We ran revPBE on ordered Mg0.5Cd0.5S [I-42d] and found that its effective mass of electrons is 0.22 m_0.
When PtPdSiGe [Pc] (2 + 2 superlattice) is calculated with PET-OMAD-S (machine-learned potential), the ΔEf is -0.60 eV per atom.
When a nanosheet of molybdenum ditelluride (two layers, parallel, Te over Te) is calculated with DFT (PBEsol), the theoretical E_gap is 1.08 eV.
When a nanosheet of MoSSe (two layers, turned 180°, S over Se) is calculated with rev-vdW-DF2 (remark: doubtful), the ionization energy is 4.82 eV.
When NbVO4 [Cmmm] (1 + 1 superlattice) is calculated with DFT (PBEsol), the density ρ is 5.341 g/cm3, the average nearest-neighbor distance ⟨dNN⟩ is 1.971 Å, the lattice parameter along the a axis is 6.568 Å, the b-axis length is 6.660 Å, the c is 2.954 Å and the average distance d_avg from V to the 6 nearest atoms is 1.966 Å.
When a nanosheet of molybdenum diselenide (two layers, turned 180°, Se over Se) is calculated with PET-OMAD-S+D3(BJ) (machine-learned potential), the interlayer binding energy Eb of the two sheets is 0.580 J m-2.
We ran DFT (PBE) on C15 CaIr2 (remark: doubtful: it includes the strain energy of another functional's geometry) and found that its ΔEf is -0.39 eV per atom.
We ran DFT (PBEsol) on RuPtNi2Si4 [Pm] and found that its ΔEf is -0.64 eV per atom.
When La2Te2BrCl [Pmc21] (1 + 1 superlattice) is calculated with DFT (PBE), the average distance d_avg from Br to the 12 nearest atoms is 3.494 Å.
When SnSiC2 [P63mc] is calculated with DFT (PBE), the hole effective mass mh* harmonically averaged over directions is 0.470 m_0.
We ran DFT (PBE) on lead bromochloride [P-421m] (2 + 2 superlattice) and found that its hole effective mass mh* harmonically averaged over directions is 1.237 m_0.
We ran PET-OMat-S (machine-learned potential) on Co2Pt2CuNi [Pmm2] (1 + 1 superlattice) and found that its mean atomic volume is 12.8 Å3/atom.